[DFT (r2SCAN)] PtCuRu2O8 [Immm]: frequency of the lowest Γ-point optical mode (negative values denote imaginary frequencies) = 62.51 cm^-1